Crystal & Space group & Case & observed & Theory & Remark & Surface energy [J/m2] \\
\hline
WMoN2 & Pnnm & (100) surface, 9.8 Å film & - & PBE+rVV10L & doubtful: it includes the strain energy of another functional's geometry & 2.47 \\
MgHgZnTe3 & P3m1 & (11-20) surface, 4.5 Å film & - & DFT-PBEsol & - & 0.23 \\
monoclinic AlIn$_{2}$PAs$_{2}$(010) & Cm, monoclinic & 8.3 Å thick layer & - & LAK & doubtful: it includes the strain energy of another functional's geometry & 0.69 \\
A-type yttrium oxide(0001) & - & 5.9 Å thick layer & Y2O3 (cubic, Ia-3): mean surface energy = 1.66 J/m² (surface enthalpy) & DFT-PBEsol & - & 0.87 \\
orthorhombic Al$_{4}$GaP$_{3}$As$_{2}$(100) & Imm2, orthorhombic & 5.9 Å thick layer & - & PET-MAD-S 1.6 (machine-learned potential) & - & 0.95 \\
indium antimonide-I(110) & - & 7.0 Å thick layer & - & revPBE & doubtful: it includes the strain energy of another functional's geometry & 0.31 \\
monoclinic ordered Zr$_{0.5}$Ti$_{0.5}$O$_{2}$(001) & P2/c, monoclinic & 12.7 Å thick layer & - & PW91 & doubtful: it includes the strain energy of another functional's geometry & 0.95 \\
orthorhombic ordered PdGe$_{0.5}$Si$_{0.5}$(010) & Pmc2$_{1}$, orthorhombic & 12.5 Å thick layer & - & PET-OMAD-S (machine-learned potential) & - & 1.65 \\
Hf3Ge2 & P4/mbm & (100) surface, 14.2 Å film & - & DFT-PBE & doubtful: it includes the strain energy of another functional's geometry & 2.11 \\
orthorhombic ordered Hf$_{0.25}$Ti$_{0.75}$(100) & Imm2, orthorhombic & 6.0 Å thick layer & - & revPBE & doubtful: it includes the strain energy of another functional's geometry & 1.86 \\
orthorhombic NbTiGe$_{2}$Si$_{2}$(110) & F222, orthorhombic & 8.5 Å thick layer & - & PET-OMAD-S (machine-learned potential) & - & 2.27 \\
rock-salt ScN & Fm-3m & (001) surface, 13.6 Å film & - & DFT-PBE & - & 1.17 \\
Sb4SeTe5 & C2/m & (010) surface, 8.5 Å film & - & MS2 & doubtful: it includes the strain energy of another functional's geometry & 0.32 \\
MoPt2-type Ni$_{2}$V(001) & - & 11.3 Å thick layer & - & DFT (LDA) & doubtful: it includes the strain energy of another functional's geometry & 3.29 \\
orthorhombic tridymite (silica) & C222$_{1}$, orthorhombic & (110)-oriented surface, 4.4 Å thick layer & SiO2 (amorphous): mean surface energy = 0.27 J/m² (surface enthalpy) & DFT (LDA) & doubtful: it includes the strain energy of another functional's geometry & 0.64 \\
tetragonal ordered Sc$_{0.5}$Al$_{0.5}$N(110) & P4/mmm, tetragonal & 17.2 Å thick layer & - & DFT-PBE & doubtful: it includes the strain energy of another functional's geometry & 0.89 \\